First-principles data

| crystal | space group | expt. | method | ΔE_f [eV atom⁻¹] |
|---|---|---|---|---|
| hexagonal ordered Cs0.5K0.5VF3 | P63/mmc, No. 194 | - | r2SCAN+U | -3.02 |
| orthorhombic antimony sulphoiodide | Pnma, No. 62 | SbSI (phase not stated): formation enthalpy = -25.4 kcal/mol (vapour pressure measurement) | DFT (PBE) | -0.32 |
| RbGa3S5 | P21 | - | DFT (r2SCAN) | -1.00 |
| monoclinic double perovskite Sr2LuTaO6 | - | - | DFT (r2SCAN) | -3.38 |
| cubic perovskite potassium vanadium trioxide | - | KVO3 (orthorhombic, Pbcm): formation enthalpy = -1170 kJ/mol, or -2.425 eV/atom | DFT (PBE) | -2.08 |
| tetragonal CaTi2Ga4 | I4/mmm, No. 139 | - | DFT (PBE) | -0.44 |
| tetragonal CsAgBr2 | P4/nmm, No. 129 | - | hybrid DFT (HSE06) | -1.24 |
| orthorhombic LiMo2O5(AsO4) | Pmmn, No. 59 | - | r2SCANh | -1.90 |